Computed values

According to ωB97X-D3(BJ), the gas-phase protolysis IrCl(CO)3 + HI → IrI(CO)3 + HCl has an activation entropy at 298 K and 1 bar (from separated reactants, singlet path) of -148.6 J/(mol K) and a zero-point contribution to the activation enthalpy (from separated reactants, singlet path) of -2.2 kJ/mol. According to PBEsol (partly with r²SCAN force constants) + T-matrix and Boltzmann transport, F(i) in IGZO (R3m) (ordered host, 1×10²⁰ defects per cm³ in charge state -1, excluding free-carrier scattering) (remark: the same calculation in r2SCAN missed its lab check on dopants that give free carriers; the defect's scattering is probably a little low; the real, disordered material conducts heat much less well) has a mean phonon-defect scattering rate from the force-constant change alone (1 THz) of 0.51 ns⁻¹, a mean phonon-defect scattering rate from the force-constant change alone (1.5 THz) of 2.7 ns⁻¹ and a mean phonon-defect scattering rate from the force-constant change alone (2 THz) of 11 ns⁻¹. According to DFT (r2SCAN), Ga-site Ti at an a+c mixed threading dislocation (TMD) in gallium mononitride (P6_3mc) (b = (1/3)⟨11-23⟩, u = [0001], gliding on (1-100), lowest-energy core of those found, linear defect density 1/(10.4 Å)) has a distance from Ti to its nearest atom (at the core, charge +1) of 1.82 Å, a Löwdin charge of Ti (at the core, charge +1) of 1.29 e, a distance of its best site from the core's centre (charge +1) of 3.3 Å and an excess Voronoi volume of its best site in the clean core (charge +1) of 9.9 %. According to DFT (r2SCAN), Fe(i) in dititanium nitride (P4_2/mnm) has a magnetic moment of Fe of 0.55 μB, a relaxation volume of 9.4 Å³, a shortest Fe-Ti distance of 2.07 Å and a shortest Fe-N distance of 2.22 Å. According to HSE06 on r²SCAN geometries, a Ga atom (bonded to 5 O; to 4 O without the defect; 3.79 Å from the defect) at interstitial H (charge -1; as H on metal; nearest metals Ga at 1.6 Å, Ga at 2.6 Å, Ga at 2.7 Å, Ga at 2.8 Å and Zn at 2.9 Å) in amorphous Ga-Zn mixed oxide with a molar Ga-to-Zn ratio of 5:1 (remark: such values missed their lab check; a learned potential made the glass; usually not the lowest form at this charge; the sign means little, as η is near 1) has a quadrupole coupling C_Q of ⁷¹Ga of -9.6 MHz. At the r²SCAN+rVV10 level, the band of the Si-H stretch of SiH bonded to three Si (4 modes per cell) at the reacting site after the step BCl3(g) → BCl2* + Cl* (at two bonded surface atoms (bare Si and bare Si)) on otherwise hydrogen-covered silicon (110) face (1.3 nm² surface cell) (remark: the product may have lower forms) shows a harmonic wavenumber (intensity-weighted mean) of 2178 cm-1, an anharmonic wavenumber (Morse estimate) of 2100 cm-1 and a harmonic wavenumber with D in place of H of 1566 cm-1. According to PBEsol on HSE06 geometries, interstitial Rh in 4H-SiC (P63mc) (4H polytype, charge +1, spin 1, about C3v symmetry, nucleus: Si with 4 C at 1.88 to 1.89 Å, 3.78 Å from the atom with the most spin, mean of 3 alike) (remark: the ground state is unsure) has a net spin on the atom (in its Voronoi cell) of 0.022 electrons. At the B2GP-PLYP-D3(BJ)//ωB97X-D3(BJ) level, the gas-phase dissociative ionization e⁻ + GaMe2(NMe2) → GaMe2 + NMe2⁺ (rearranged) + 2 e⁻ (remark: not checked against measurements) shows a thermochemical threshold energy at 0 K of 9.21 eV.